Calculated properties

Compound; Case; Method; Remark; ΔE_rxn per O exchanged for 2 F (clean-slab reference, HF consumed, H2O formed, negative if favored) [eV]
freestanding HfO2 membrane with (011) faces and 8 cation layers, derived from the polar oIII polymorph (Pca2_1); polar c axis, 1 O replaced with F (2 F per O) on each face of a 37 Å² surface cell; LDA on r2SCAN+rVV10 geometries; "not checked against measurements; includes the effect of the field from its faces' net charge; the bare film is only metastable; it may have no barrier to the lower form; only metastable"; -3.003